Computed values

rutile GeO2 (P42/mnm) with Ce on 4.17% of the Ge sites (1.5×10²¹ cm⁻³), periodic array of neutral dopants, at the undoped r2SCAN lattice, site symmetry mmm, no spin-orbit coupling by TASK on r²SCAN geometries (remark: not checked against measurements; another form is close in energy, and other methods may prefer it) => computed mean energy of the Ce f level in the gap (above the valence band edge) 3.08 eV, computed bottom of the Ce f level in the gap (above the valence band edge) 2.87 eV, computed top of the Ce f level in the gap (above the valence band edge) 3.22 eV, filling of the Ce f level in the gap 0.0 %, share on Ce of the Ce f level in the gap 98 %